- BaZrN2 (No. 129), (100) surface, 10.3-Å-thick slab: HSE06 hybrid DFT specific surface energy 1.07 J m-2
- PtIn2 (No. 140), (101) surface, 4.2-Å-thick slab: PET-OMat-S (machine-learned potential) specific surface energy 0.60 J m-2